Calculations on a CuInP2S6-type AgGaP2S6 monolayer (after relaxation of an initially polar structure) with r2SCAN+rVV10 (remark: not checked against measurements; it has no polar well) yield an Ag–S distance, CN(Ag) = 6 of 2.74 angstrom and a Ga–S distance, CN(Ga) = 6 of 2.50 angstrom.